First-principles data

Sb2SrTi (No. 166) | PET-OMAD-S (machine-learned potential) | lowest optical phonon frequency at Γ (imaginary shown as negative) 108.6 cm^-1
AsFeNi5 (No. 123), at 7.5 GPa | DFT-LDA | magnetic moment per atom 0.6 μ_B/atom
Ge3Sn4 (C2/m) | DFT (PBEsol) | formation enthalpy 0.1 eV per atom
HfSe5Te5Zr4 (No. 156), cell parameters taken from HfTi4Se5Te5 | rev-vdW-DF2 | calculated bandgap 0.0 eV
Ni2Sc2Se7 (No. 227) | rev-vdW-DF2 | average DOS within approximately ±0.4 eV of the Fermi level 0.418 states/eV per atom
F6In2MoNa (No. 225) | HSE06 hybrid DFT | magnetic moment per atom 0.3 μ_B/atom
Ni2Si2TiW (No. 11), at 10 GPa | r2SCAN meta-GGA | a-axis lattice constant 5.999 Å | b-axis lattice constant 3.574 Å | c lattice constant 6.838 Å | density 9.181 g cm⁻³ | average nearest-neighbor distance 2.336 Å | minimum distance from W to its nearest neighbors 2.531 Å
magnesium iron hydride (No. 225), shear strain of +6.75% between the [110] and [001] directions | r2SCAN meta-GGA (remark: doubtful) | lowest optical phonon frequency at Γ (imaginary shown as negative) 103.6 cm^-1
Cu2LaO4Y (No. 164) | DFT (PBEsol) | incompressibility 117 GPa
AlB4N5 (No. 119), (100) biaxial strain, ε = -0.5% | PET-MAD-S 1.6+D3(BJ) (machine-learned potential) | E_strain 0.932 meV per atom | average in-plane stress (tensile positive) -4.467 GPa
Li2SnGeSe4 (I-42m) | HSE06 hybrid DFT | formation enthalpy -0.7 eV per atom
CTeV2 (No. 194) | MS-PBEl | formation enthalpy -0.3 eV per atom